Relaxed structures from a DFT study of CF2 adsorbed on Cu(100), with half a layer of Cl in fourfold hollows (c(2×2))

They can include metastable forms and reference structures, such as a clean host or a free molecule. Learned potentials proposed many of the starting structures, and made any amorphous part.

A slab (CCl8Cu64F2), relaxed in r2SCAN+rVV10 with the first 32 atoms held:
75
Lattice="10.07 0 0 0 10.07 0 0 0 24" pbc="T T F"
Cu 1.259 1.259 5
Cu 3.776 1.259 5
Cu 6.294 1.259 5
Cu 8.811 1.259 5
Cu 1.259 3.776 5
Cu 3.776 3.776 5
Cu 6.294 3.776 5
Cu 8.811 3.776 5
Cu 1.259 6.294 5
Cu 3.776 6.294 5
Cu 6.294 6.294 5
Cu 8.811 6.294 5
Cu 1.259 8.811 5
Cu 3.776 8.811 5
Cu 6.294 8.811 5
Cu 8.811 8.811 5
Cu 0 0 6.78
Cu 2.518 0 6.78
Cu 5.035 0 6.78
Cu 7.553 0 6.78
Cu 0 2.518 6.78
Cu 2.518 2.518 6.78
Cu 5.035 2.518 6.78
Cu 7.553 2.518 6.78
Cu 0 5.035 6.78
Cu 2.518 5.035 6.78
Cu 5.035 5.035 6.78
Cu 7.553 5.035 6.78
Cu 0 7.553 6.78
Cu 2.518 7.553 6.78
Cu 5.035 7.553 6.78
Cu 7.553 7.553 6.78
Cu 1.258 1.258 8.582
Cu 3.776 1.258 8.567
Cu 6.295 1.258 8.582
Cu 8.811 1.259 8.569
Cu 1.259 3.777 8.568
Cu 3.776 3.777 8.584
Cu 6.294 3.777 8.568
Cu 8.812 3.777 8.584
Cu 1.259 6.294 8.583
Cu 3.777 6.294 8.569
Cu 6.294 6.294 8.584
Cu 8.811 6.294 8.569
Cu 1.259 8.811 8.569
Cu 3.776 8.81 8.584
Cu 6.294 8.811 8.569
Cu 8.812 8.812 8.584
Cu 0 0.001 10.367
Cu 2.517 0 10.365
Cu 5.036 0 10.365
Cu 7.552 0 10.367
Cu 0 2.518 10.367
Cu 2.517 2.516 10.363
Cu 5.036 2.517 10.363
Cu 7.553 2.518 10.366
Cu 0 5.035 10.367
Cu 2.517 5.035 10.366
Cu 5.035 5.035 10.366
Cu 7.552 5.035 10.367
Cu 0.001 7.553 10.367
Cu 2.518 7.551 10.368
Cu 5.035 7.552 10.368
Cu 7.553 7.553 10.366
Cl 1.259 1.261 12.016
Cl 6.294 1.261 12.018
Cl 3.777 3.77 12.02
Cl 8.811 3.777 12.017
Cl 1.257 6.293 12.016
Cl 6.295 6.293 12.021
Cl 3.777 8.819 12.015
Cl 8.811 8.812 12.018
F 3.763 6.456 14.324
C 3.631 5.257 14.83
F 4.855 4.87 15.07

A slab (CCl8Cu64F2), relaxed in rev-vdW-DF2 with the first 32 atoms held:
75
Lattice="10.204 0 0 0 10.204 0 0 0 24.3192" pbc="T T F"
Cu 1.276 1.276 5.066
Cu 3.826 1.276 5.066
Cu 6.378 1.276 5.066
Cu 8.928 1.276 5.066
Cu 1.276 3.826 5.066
Cu 3.826 3.826 5.066
Cu 6.378 3.826 5.066
Cu 8.928 3.826 5.066
Cu 1.276 6.378 5.066
Cu 3.826 6.378 5.066
Cu 6.378 6.378 5.066
Cu 8.928 6.378 5.066
Cu 1.276 8.928 5.066
Cu 3.826 8.928 5.066
Cu 6.378 8.928 5.066
Cu 8.928 8.928 5.066
Cu 0 0 6.87
Cu 2.551 0 6.87
Cu 5.102 0 6.87
Cu 7.653 0 6.87
Cu 0 2.551 6.87
Cu 2.551 2.551 6.87
Cu 5.102 2.551 6.87
Cu 7.653 2.551 6.87
Cu 0 5.102 6.87
Cu 2.551 5.102 6.87
Cu 5.102 5.102 6.87
Cu 7.653 5.102 6.87
Cu 0 7.653 6.87
Cu 2.551 7.653 6.87
Cu 5.102 7.653 6.87
Cu 7.653 7.653 6.87
Cu 1.265 1.265 8.666
Cu 3.832 1.28 8.669
Cu 6.369 1.291 8.697
Cu 8.911 1.274 8.671
Cu 1.279 3.832 8.669
Cu 3.845 3.845 8.709
Cu 6.357 3.841 8.699
Cu 8.937 3.814 8.673
Cu 1.29 6.369 8.697
Cu 3.84 6.357 8.699
Cu 6.382 6.383 8.72
Cu 8.933 6.385 8.682
Cu 1.274 8.911 8.671
Cu 3.814 8.937 8.673
Cu 6.385 8.934 8.682
Cu 8.922 8.922 8.691
Cu 0.008 0.009 10.439
Cu 2.501 2.502 10.417
Cu 7.686 5.098 10.447
Cu 5.098 7.687 10.447
Cu 5.104 0.026 10.48
Cu 5.068 2.603 10.53
Cu 7.622 2.554 10.49
Cu 10.176 2.554 10.485
Cu 0.026 5.104 10.48
Cu 2.603 5.067 10.53
Cu 2.553 7.622 10.49
Cu 7.614 7.615 10.534
Cu 10.191 7.655 10.498
Cu 2.553 10.176 10.485
Cu 7.655 10.191 10.498
Cu 5.193 5.194 10.659
Cl 1.2 1.202 12.131
Cl 8.914 3.862 12.128
Cl 3.859 8.916 12.127
Cl 9.05 9.048 12.143
Cl 6.376 1.276 12.152
Cl 3.527 3.524 12.18
Cl 1.276 6.375 12.151
C 5.6 5.607 12.589
Cl 6.959 6.97 12.802
F 6.093 4.574 13.318
F 4.564 6.098 13.315

A slab (CCl8Cu64F2), relaxed in vdW-DF2 with the first 32 atoms held:
75
Lattice="10.6168 0 0 0 10.6168 0 0 0 25.3032" pbc="T T F"
Cu 1.327 1.327 5.271
Cu 3.981 1.327 5.271
Cu 6.636 1.327 5.271
Cu 9.289 1.327 5.271
Cu 1.327 3.981 5.271
Cu 3.981 3.981 5.271
Cu 6.636 3.981 5.271
Cu 9.289 3.981 5.271
Cu 1.327 6.636 5.271
Cu 3.981 6.636 5.271
Cu 6.636 6.636 5.271
Cu 9.289 6.636 5.271
Cu 1.327 9.289 5.271
Cu 3.981 9.289 5.271
Cu 6.636 9.289 5.271
Cu 9.289 9.289 5.271
Cu 0 0 7.148
Cu 2.655 0 7.148
Cu 5.308 0 7.148
Cu 7.963 0 7.148
Cu 0 2.655 7.148
Cu 2.655 2.655 7.148
Cu 5.308 2.655 7.148
Cu 7.963 2.655 7.148
Cu 0 5.308 7.148
Cu 2.655 5.308 7.148
Cu 5.308 5.308 7.148
Cu 7.963 5.308 7.148
Cu 0 7.963 7.148
Cu 2.655 7.963 7.148
Cu 5.308 7.963 7.148
Cu 7.963 7.963 7.148
Cu 3.978 1.315 9.028
Cu 9.293 1.322 9.026
Cu 6.635 1.372 9.027
Cu 1.3 3.953 9.015
Cu 9.266 3.965 9.022
Cu 1.338 6.647 8.998
Cu 9.258 6.636 9.034
Cu 1.346 9.305 9.025
Cu 4.035 9.294 9.036
Cu 6.676 9.277 9.03
Cu 9.303 9.294 9.043
Cu 1.334 1.299 9.05
Cu 3.968 4.014 9.064
Cu 6.566 3.994 9.082
Cu 4.007 6.617 9.072
Cu 6.636 6.625 9.075
Cu 2.605 5.332 10.848
Cu 0.086 7.902 10.798
Cu 8.043 10.614 10.822
Cu 2.719 0.022 10.896
Cu 5.345 0.005 10.88
Cu 7.893 2.641 10.939
Cu 2.57 2.656 10.873
Cu 5.264 2.668 10.904
Cu 10.579 2.674 10.857
Cu 7.91 5.349 10.855
Cu 10.526 5.291 10.867
Cu 2.704 7.918 10.878
Cu 5.329 7.983 10.864
Cu 0.033 10.549 10.98
Cu 5.199 5.303 11.145
Cu 8.039 7.932 11.051
Cl 6.834 0.692 12.67
Cl 8.425 4.125 12.736
Cl 9.786 8.649 12.744
Cl 0.292 1.446 12.773
Cl 3.835 2.536 12.811
Cl 1.265 5.421 12.752
Cl 2.967 9.261 12.763
Cl 6.434 7.809 12.897
C 5.046 5.38 13.154
F 4.067 5.972 13.807
F 5.817 4.812 14.049

A slab (Cl8Cu64), relaxed in vdW-DF2 with the first 32 atoms held:
72
Lattice="10.6168 0 0 0 10.6168 0 0 0 25.3032" pbc="T T F"
Cu 1.327 1.327 5.271
Cu 3.981 1.327 5.271
Cu 6.636 1.327 5.271
Cu 9.289 1.327 5.271
Cu 1.327 3.981 5.271
Cu 3.981 3.981 5.271
Cu 6.636 3.981 5.271
Cu 9.289 3.981 5.271
Cu 1.327 6.636 5.271
Cu 3.981 6.636 5.271
Cu 6.636 6.636 5.271
Cu 9.289 6.636 5.271
Cu 1.327 9.289 5.271
Cu 3.981 9.289 5.271
Cu 6.636 9.289 5.271
Cu 9.289 9.289 5.271
Cu 0 0 7.148
Cu 2.655 0 7.148
Cu 5.308 0 7.148
Cu 7.963 0 7.148
Cu 0 2.655 7.148
Cu 2.655 2.655 7.148
Cu 5.308 2.655 7.148
Cu 7.963 2.655 7.148
Cu 0 5.308 7.148
Cu 2.655 5.308 7.148
Cu 5.308 5.308 7.148
Cu 7.963 5.308 7.148
Cu 0 7.963 7.148
Cu 2.655 7.963 7.148
Cu 5.308 7.963 7.148
Cu 7.963 7.963 7.148
Cu 1.346 1.327 9.036
Cu 3.982 1.307 9.037
Cu 6.634 1.348 9.037
Cu 9.268 1.329 9.038
Cu 1.328 3.962 9.037
Cu 3.979 4.002 9.037
Cu 6.614 3.982 9.037
Cu 9.309 3.981 9.036
Cu 3.96 6.637 9.037
Cu 6.654 6.635 9.036
Cu 9.29 6.617 9.036
Cu 1.325 6.657 9.037
Cu 1.305 9.291 9.038
Cu 4 9.289 9.037
Cu 6.636 9.27 9.037
Cu 9.288 9.312 9.038
Cu 2.67 0.033 10.891
Cu 7.992 0.017 10.894
Cu 2.622 2.639 10.891
Cu 7.946 2.625 10.894
Cu 0.016 2.687 10.891
Cu 5.338 2.669 10.894
Cu 2.683 5.325 10.894
Cu 5.292 5.277 10.893
Cu 7.978 5.341 10.891
Cu 10.584 5.293 10.891
Cu 2.637 7.934 10.894
Cu 7.93 7.947 10.891
Cu 0.028 7.98 10.895
Cu 5.324 7.993 10.891
Cu 5.276 10.599 10.892
Cu 10.6 10.588 10.895
Cl 6.63 0.009 12.777
Cl 10.599 1.334 12.777
Cl 3.975 2.663 12.776
Cl 7.941 3.988 12.777
Cl 1.321 5.319 12.776
Cl 5.276 6.638 12.776
Cl 9.282 7.97 12.777
Cl 2.633 9.296 12.777
